HSE12+SOC gives Ta3NbAl4 (Pm) a density of states within about 0.2 eV of the Fermi level of 0.302 states/eV per atom. HSE predicts that Hf2Mo3VC6 (P3m1) has a formation energy of -0.35 eV/atom. rev-vdW-DF2 gives BaAsF (Cmcm) (-1% biaxial strain in the (001) plane) (remark: doubtful) a density of states within about 0.2 eV of the Fermi level of 0.169 states/eV per atom. HSE gives YGe2TaO8 (I-4m2) a calculated smallest direct gap of 5.611 eV. AM05 predicts that TiHfMoC3 (Imm2) has a volume of 10.6 Å³/atom. HSE predicts that Mo2Si (I4/mcm) (under +5.4% shear between [100] and [001]) has a density of states within about 0.2 eV of the Fermi level of 0.597 states/eV per atom, an energy relative to the unstrained cell of 19.29 meV/atom and a shear stress of 8.300 GPa. r²SCAN gives PtRhCuAl3 (Pmm2) a formation energy of -0.44 eV/atom. PET-OMat-S (machine-learned potential) predicts that NiRhAl2 (R3m) has a bulk modulus of 136 GPa.